Simulation summary

We ran HSE06 on cubic K2LiGdH6 (No. 225) and found that its computed minimum direct band gap is 3.75 eV and its computed band gap with SOC is 3.08 eV. We ran HSE06 on α-As2Te3 and found that its computed minimum direct band gap is 0.88 eV. In the lab, As2Te3 (C2/m) shows a band gap of 1.0 eV (298 K). When CsRb(SH)(SeH) (P21/m) is calculated with HSE06, the computed minimum direct band gap is 3.90 eV and the computed band gap with SOC is 3.83 eV. When Sr2PbO4-type Cd2SnO4 is calculated with HSE06, the computed minimum direct band gap is 2.09 eV.